Calculated properties

Q: What does DD-PBE0 on HSE06 geometries give for a defect pair of a native oxygen interstitial and a native oxygen interstitial in monoclinic hafnium oxide [#14] (charge +1, spin 1/2, about C1 symmetry, nucleus: Hf with 8 O at 2.08 to 2.26 Å, 2.21 Å from the atom with the most spin) (remark: the isotropic part lacks core polarization)?
A: The ¹⁷⁷Hf Fermi contact hyperfine interaction is -13.9 MHz and the dipolar ¹⁷⁷Hf hyperfine coupling constant T (A∥ = a_iso + 2T) is -0.48 MHz.